compound & symmetry & functional & mean energy of a set of vacancies with the RPA's correction [eV] \\
\hline
TiPt5Ga & P4/mmm & r2SCAN with the RPA's correction & 1.84 \\
Pt2Si & I4/mmm & r2SCAN with the RPA's correction & 1.29 \\
L12 Co$_3$Ta & - & r2SCAN with the RPA's correction & 2.40 \\
hexagonal Pd$_5$Ba & P6/mmm & r2SCAN with the RPA's correction & 1.24 \\
monoclinic RuSrSi$_2$ & P2$_1$/m & r2SCAN+rVV10 with the RPA's correction & 1.97 \\
WPt2 & Immm & r2SCAN with the RPA's correction & 2.33 \\
tetragonal Pt$_2$IrTi & P4/mmm & r2SCAN with the RPA's correction & 2.06 \\
tetragonal Cu$_2$Ni$_5$Ta & I4/mmm & r2SCAN with the RPA's correction & 1.56 \\
L12 InSc$_3$ & - & r2SCAN with the RPA's correction & 1.79 \\
NiAs-type PtSn & P63/mmc & r2SCAN with the RPA's correction & 1.66 \\
hexagonal Pt$_3$Pd$_2$La & P6/mmm & r2SCAN with the RPA's correction & 1.78 \\